DFT results

hexagonal niobium silicide NbSi2 (space group P6_222), iron at an interstitial site (Fe_i)
functional: RPBE on r2SCAN geometries
Fe magnetic moment: 0.26 μB